{"compound": "clean (110) surface of molybdenum", "system": "C atom (bonded to H and 2 C, and to 2 Mo of the surface; one of 2 alike) of intact adsorbed Ru(acac)3, at a coverage of 0.65/nm²", "method": "RPBE ΔSCF on r2SCAN+rVV10 geometries", "remark": "not checked against measurements; partly dissociated, with a bond stretched by over 18%; at best metastable, as a reacted form is lower", "work-function-corrected C 1s binding energy shift vs. C with 4 bonded H neighbours in CH₄ vapour (Φ of the adsorbate-free surface added) [eV]": -2.01}